Computed values

RPBE ΔSCF on r2SCAN+rVV10 geometries predicts that a surface Ni atom (bonded to 4 Si, and to C of the adsorbate; 0.2 Å above the adsorbate-free surface's top heavy atom) beside intact adsorbed Cr(CO)6 on clean (010) face of orthorhombic NiSi (Pnma, shortest axis b) (surface concentration Γ = 0.89 nm⁻²) (remark: its lab check passed, but had no case like this; the thin slab distorts; the surface is metastable, as it has a lower form; its calibration, in a metal, may not carry over; at best metastable, as a reacted form is lower) has a Ni 2p3/2 binding energy (referenced to the Fermi level, calibrated to one measured line) of 852.97 eV.